First-principles data

formula, symmetry, method, result
Li2PbRuF8, No. 12, r2SCAN, atomic volume 13.4 Å³/atom
LaMg2Ge2, No. 123, r2SCAN, ΔEf -0.63 eV/atom